Simulation summary

Calculations on In5N2PAs2 (R3m) (+2.4% biaxial strain in the (0001) plane, other dimensions held) with r2SCAN+SOC yield a density of states N(E) averaged over approximately EF ± 0.2 eV of 0.076 states/eV per atom.
With SCAN, we obtain for tetragonal Ag₅Ti (#123) (on the lattice of ZrAg5) a density of states N(E) averaged over approximately EF ± 0.2 eV of 0.463 states/eV per atom, a spin polarization near the Fermi level of 15.08 % and a maximum local spin moment of 1.022 Bohr magnetons.
Calculations on ZrTiPd2Cu2In2 (P-4m2) with r2SCAN yield a density of states N(E) averaged over approximately EF ± 0.2 eV of 0.447 states/eV per atom.
Calculations on orthorhombic Cu₃Au (#47) with WC yield a density of states N(E) averaged over approximately EF ± 0.2 eV of 0.296 states/eV per atom and a Fermi velocity averaged over the Fermi surface of 9.227 10⁵ m/s.
With PBEsol, we obtain for trigonal GaGeSb (#164) a density of states N(E) averaged over approximately EF ± 0.2 eV of 0.074 states/eV per atom, a G_Hill of 30.87 GPa, a Hill Young's modulus EH of 77.85 GPa, a second-order elastic constant C11 of 96.41 GPa, a second-order elastic constant C12 of 32.13 GPa and a second-order elastic constant C13 of 30.99 GPa.
Calculations on orthorhombic LiRuO₃ (#47) (on the lattice of RuAgO3) with PBEsol yield a density of states N(E) averaged over approximately EF ± 0.2 eV of 0.719 states/eV per atom.
With LDA+SOC, we obtain for tetragonal Pt₃Ir (#139) a density of states N(E) averaged over approximately EF ± 0.2 eV of 1.539 states/eV per atom and a Fermi velocity averaged over the Fermi surface of 3.050 10⁵ m/s.
Calculations on trigonal TiHf₂Te₆ (#164) (-2% biaxial strain in the (0001) plane) with vdW-DF2 yield a density of states N(E) averaged over approximately EF ± 0.2 eV of 0.362 states/eV per atom.